First-principles data

Compound; System; Functional; Remark; Defect-induced initial-state ΔEB(O 1s) for one atom at a distance of 4.3 Å from the defect center [eV]
HfO2-on-silicon system with (001) substrate orientation; "Si dangling bond (backed by three Si) with N in place of the Si (charge 0; 1.0 Å into the Si from the interface; nearest its centre are N at 0.0 Å, Si at 1.8 Å and Si at 1.8 Å) in a stack"; PBEsol on HSE06 geometries; "atoms' shifts narrowly missed their lab check; one small model of the interface"; 0.03